Simulation summary

GGA-PBEsol predicts that BaSrS$_2$O$_8$ [P$\bar{3}$m1] has an elastic constant C13 of 36.04 GPa, an elastic constant C33 of 78.64 GPa, an elastic constant C44 of 27.93 GPa and a Poisson's ratio (Hill average) of 0.329.
GGA-PBEsol predicts that BaNiCu$_2$ [R$\bar{3}$m] has an elastic constant C13 of 20.41 GPa, an elastic constant C33 of 105.6 GPa, an elastic constant C44 of 8.64 GPa and a Poisson's ratio (Hill average) of 0.334.
GGA-PBEsol predicts that BaRh$_2$Sb [R$\bar{3}$m] has an elastic constant C13 of 30.77 GPa, an elastic constant C33 of 90.54 GPa, an elastic constant C44 of 11.80 GPa, a Poisson's ratio (Hill average) of 0.332, a longitudinal speed of sound in a polycrystal of 3.598 km/s and a transverse speed of sound in a polycrystal of 1.804 km/s.
GGA-PBEsol predicts that Pt$_{12}$Ni$_3$Cu [P4/mmm] has an elastic constant C13 of 221.9 GPa, an elastic constant C33 of 364.7 GPa, an elastic constant C44 of 124.0 GPa, a largest spin moment on one atom of 0.662 μB and a Poisson's ratio (Hill average) of 0.336.
GGA-PBEsol predicts that Sr$_4$PbS$_5$ [I4/m] has an elastic constant C13 of 18.38 GPa, an elastic constant C33 of 128.4 GPa, an elastic constant C44 of 23.02 GPa, a Poisson's ratio (Hill average) of 0.250, a longitudinal speed of sound in a polycrystal of 4.678 km/s and a transverse speed of sound in a polycrystal of 2.700 km/s.
GGA-PBEsol gives Na3Ba3AsSb2 [P-62m] an elastic constant C13 of 19.46 GPa, an elastic constant C33 of 59.06 GPa, an elastic constant C44 of 24.39 GPa, a Poisson's ratio (Hill average) of 0.230, a longitudinal speed of sound in a polycrystal of 3.546 km/s and a transverse speed of sound in a polycrystal of 2.100 km/s.
GGA-PBEsol gives CaFeNiAs$_2$ [I$\bar{4}$m2] (remark: not the ground state) an elastic constant C13 of 64.34 GPa, an elastic constant C33 of 116.1 GPa, an elastic constant C44 of 56.08 GPa, a largest spin moment on one atom of 1.432 μB, a Poisson's ratio (Hill average) of 0.263 and a longitudinal speed of sound in a polycrystal of 5.017 km/s.
HISS gives CaGa$_2$As$_2$O$_7$ [R32] an elastic constant C13 of 29.66 GPa, an elastic constant C33 of 106.6 GPa, an elastic constant C44 of 14.34 GPa and a Poisson's ratio (Hill average) of 0.337.